Simulation summary

compound & system & theory & remark & energy of molecular adsorption, with negative values meaning bound [eV] \\
\hline
amorphous Al2O3 with 7.2 OH/nm² & 3-hexyne adsorbed, 1.11 nm² cell & ωB97M-V//r²SCAN+rVV10 & not checked against measurements; includes a surface proton's move; one patch of a glass that a learned potential made; the slab has a lower form & -0.85 \\
clean tungsten (110) surface & HfI4 adsorbed on a full inhibitor layer of bis(dimethylamino)dimethylsilane (bound by SiMe2(NMe2)2 → SiC4H12N* + C2H6N*; 1.3 per nm²), 1.48 nm² cell & r²SCAN+rVV10 & not checked against measurements; it binds more strongly between the inhibitors & -0.58 \\
clean copper (111) surface & H2 adsorbed on a full inhibitor layer of butylphosphonic acid (bound by BuPO3H2 → PC4H10O3* + ½ H2; 5.4 per nm²), 1.48 nm² cell & rev-vdW-DF2//r²SCAN+rVV10 & r2SCAN+rVV10 missed its lab check on layers' densities and losses; includes a rearrangement of the surface & -0.04 \\
Ru(0001)-(2×2)-O (0.25 ML, hcp sites) & H2 adsorbed, 1.01 nm² cell & optB88-vdW//r²SCAN+rVV10 & not checked against measurements & -0.46 \\
amorphous WO3 with 4.1 × 10¹⁴ OH/cm² (model of W native oxide) & dicarbonyl(cyclopentadienyl)(ethyl)ruthenium adsorbed, 1.46 nm² cell & HSE06-D3(BJ)//r²SCAN+rVV10 & not checked against measurements; one patch of a glass that a learned potential made & -0.95 \\
clean molybdenum (110) surface & Mo(C6H6)2 adsorbed on a full inhibitor layer of (dimethylamino)trimethylsilane (bound by SiMe3(NMe2) → SiC5H14N* + ½ H2; 2.0 per nm²), 1.54 nm² cell & rev-vdW-DF2//r²SCAN+rVV10 & not checked against measurements; a structure isn't fully relaxed & -0.56 \\
bare Co(0001) & tetrakis(dimethylamido)hafnium adsorbed on a full inhibitor layer of ethanol (bound by EtOH → C2H5O* + ½ H2; 5.4 per nm²), 1.47 nm² cell & optB88-vdW//r²SCAN+rVV10 & not checked against measurements & -0.86 \\
F-terminated amorphous SiO2 (4.1 F nm⁻²) & (dimethylamino)trimethylsilane adsorbed, 1.45 nm² cell & r²SCAN+rVV10 & not checked against measurements; one patch of a glass that a learned potential made; the slab has a lower form & -0.66 \\